Calculated properties

formula	system	theory	remark	quadrupole coupling C_Q of ⁶⁷Zn [MHz]
amorphous Ga-Zn-O with Ga:Zn = 1:5	Zn atom (bonded to 3 O; to 4 O without the defect; 1.65 Å from the defect) at an O vacancy (charge 0; the missing O was bonded to 1 Ga and 2 Zn; nearest metals Zn at 1.6 Å, Zn at 1.6 Å, Ga at 1.6 Å, Zn at 3.2 Å and Zn at 3.4 Å)	HSE06 on r²SCAN geometries	such values missed their lab check; a learned potential made the glass	40.0
amorphous In-Zn-O with In:Zn = 1:3	Zn atom (bonded to 4 O; 3.91 Å from the defect) at interstitial H (charge +1; as a hydroxyl; nearest metals Zn at 2.3 Å, Zn at 2.4 Å, In at 2.7 Å, Zn at 2.9 Å and Zn at 3.2 Å)	LAK on r²SCAN geometries	such values missed their lab check; a learned potential made the glass; includes a lasting rearrangement of the glass	17.3